Simulation summary

rev-vdW-DF2 gives WMo2ReS8 (Imm2) (+2.4% biaxial strain in the (010) plane) (remark: doubtful) a D(E) averaged from about 0.4 eV below to about 0.4 eV above EF of 0.260 states/eV per atom.
DFT-PBEsol gives orthorhombic ordered NaFeP0.25As0.75 (Pmm2) a D(E) averaged from about 0.4 eV below to about 0.4 eV above EF of 0.537 states/eV per atom.
DFT-PBEsol gives Chevrel-phase InMo6Se8 (+2% biaxial strain in the (0001) plane) a D(E) averaged from about 0.4 eV below to about 0.4 eV above EF of 0.566 states/eV per atom, a total energy per atom referenced to zero strain of 4.238 meV atom⁻¹ and a direction-averaged in-plane stress σip (positive for tension) of 1.671 GPa.
DFT-PBE gives orthorhombic W7TaN8 (Fmm2) a D(E) averaged from about 0.4 eV below to about 0.4 eV above EF of 0.474 states/eV per atom.
DFT-PBE gives orthorhombic Ti4Hf4Si5 (Cmmm) (-1.5% biaxial strain in the (001) plane) a D(E) averaged from about 0.4 eV below to about 0.4 eV above EF of 0.803 states/eV per atom, a total energy per atom referenced to zero strain of 4.995 meV atom⁻¹ and a direction-averaged in-plane stress σip (positive for tension) of -2.813 GPa.
DFT (r2SCAN) gives HfTaAl3C4 (P-6m2) a D(E) averaged from about 0.4 eV below to about 0.4 eV above EF of 0.126 states/eV per atom.
WC gives cubic ordered Al0.5In0.5 (Fd-3m) a D(E) averaged from about 0.4 eV below to about 0.4 eV above EF of 0.449 states/eV per atom.
DFT (LDA) predicts that monoclinic Mo2WNbS8 (Cm) (at 1.5 GPa) (remark: doubtful) has a D(E) averaged from about 0.4 eV below to about 0.4 eV above EF of 0.239 states/eV per atom.
DFT-PBE predicts that WMoAl10 (P312) (at 16 GPa) has a D(E) averaged from about 0.4 eV below to about 0.4 eV above EF of 0.173 states/eV per atom.
DFT-PBEsol predicts that monoclinic PtWS2Te2 (Cm) has a D(E) averaged from about 0.4 eV below to about 0.4 eV above EF of 0.349 states/eV per atom.
GFN1-xTB (tight binding) gives orthorhombic Mo2WTaSe8 (Pmm2) a D(E) averaged from about 0.4 eV below to about 0.4 eV above EF of 0.302 states/eV per atom, an isotropic shear modulus μ (Hill approximation) of 28.43 GPa and a Hill Young's modulus EH of 71.95 GPa.
revPBE gives orthorhombic ordered Zr0.375Hf0.125Ti0.5Si (Pmm2) a D(E) averaged from about 0.4 eV below to about 0.4 eV above EF of 0.584 states/eV per atom.
DFT (r2SCAN) gives hexagonal Ru6LuYC4 (P6/mmm) (+0.75% biaxial strain in the (0001) plane) a D(E) averaged from about 0.4 eV below to about 0.4 eV above EF of 0.394 states/eV per atom, a total energy per atom referenced to zero strain of 2.220 meV atom⁻¹ and a direction-averaged in-plane stress σip (positive for tension) of 3.882 GPa.
DFT-PBEsol gives W2TeO9 (P4/mmm) a D(E) averaged from about 0.4 eV below to about 0.4 eV above EF of 0.177 states/eV per atom.
DFT (LDA) gives orthorhombic ordered TiGa0.5Al0.5 (Pmm2) (+3% uniaxial strain along [100]) a D(E) averaged from about 0.4 eV below to about 0.4 eV above EF of 0.791 states/eV per atom, a total energy per atom referenced to zero strain of 6.770 meV atom⁻¹ and a uniaxial normal stress (compression negative) of 4.690 GPa.
revPBE gives trigonal Si2CGe (P3m1) a D(E) averaged from about 0.4 eV below to about 0.4 eV above EF of 0.178 states/eV per atom.
DFT (r2SCAN) predicts that hexagonal ordered W0.25Mo0.75N (P-6m2) has a D(E) averaged from about 0.4 eV below to about 0.4 eV above EF of 0.369 states/eV per atom.
PBE+D3(BJ) gives Zr2Sn3Se10 (C2/m) (+1% biaxial strain in the (100) plane) (remark: doubtful) a D(E) averaged from about 0.4 eV below to about 0.4 eV above EF of 0.243 states/eV per atom.
DFT-PBEsol gives In6GaP5As2 (I4mm) (remark: doubtful: the average over energy may be far from the value at the Fermi level itself, and can even change the other way) a D(E) averaged from about 0.4 eV below to about 0.4 eV above EF of 0.439 states/eV per atom.
DFT-PBEsol gives W5GeSi9 (Imm2) a D(E) averaged from about 0.4 eV below to about 0.4 eV above EF of 0.142 states/eV per atom.
DFT-PBE predicts that tetragonal Nb2ZrH4 (I4_1/a) has a D(E) averaged from about 0.4 eV below to about 0.4 eV above EF of 0.444 states/eV per atom.
DFT-PBEsol gives monoclinic WZr4HfN6 (Pm) a D(E) averaged from about 0.4 eV below to about 0.4 eV above EF of 0.339 states/eV per atom.
DFT-PBE predicts that orthorhombic Mo3TaAs4 (Cmc2_1) (+4.5% shear strain between [001] and [010]) has a D(E) averaged from about 0.4 eV below to about 0.4 eV above EF of 0.614 states/eV per atom, a total energy per atom referenced to zero strain of 13.06 meV atom⁻¹ and a shear stress σs of 5.481 GPa.
DFT-PBEsol predicts that tetragonal Tl6Sb5Bi (P-4m2) (remark: doubtful) has a D(E) averaged from about 0.4 eV below to about 0.4 eV above EF of 0.230 states/eV per atom.